Calculations on MeOH adsorbed on fluorinated MgO(111), with 13.1 bridging F per nm² (coverage 1.09 per nm², intact) with r2SCAN+rVV10 (remark: not checked against measurements) yield a ΔE_ads (negative means binding) of -0.22 eV.